First-principles data

A surface O atom (bonded to H and 2 Ta; 1.8 Å below the surface's top heavy atom; one of 2 alike) of a-Ta2O5 with OH coverage of 4.7 nm⁻² was studied in r2SCAN ΔSCF on r2SCAN+rVV10 geometries (remark: its lab check passed, but had no case like this; one small patch, and a learned potential made the glass; the surface is metastable, as it has a lower form), where its O 1s binding energy (referenced to the vacuum level, calibrated to one measured line) equals 536.95 eV, its O 1s core-level shift with respect to the substrate line equals 1.72 eV, its ΔBE_initial(O 1s) vs. substrate peak equals 0.64 eV and its final-state component of the O 1s CLS (referenced to the substrate line) equals 1.08 eV.
An O atom (in C2H4O2; bonded to H and C) of reacted acetic acid (inserted into a surface Si-Si bond) on Si(100)-(2×1):H,OH with one of each on every dimer and all OH along the same edge of the row (coverage 0.85 per nm²) was studied in HSE06 ΔSCF on r2SCAN+rVV10 geometries (remark: other products may be lower), where its O 1s core-level binding energy (CLBE, from the surface's pre-adsorption vacuum level, aligned to one measured peak) equals 537.38 eV.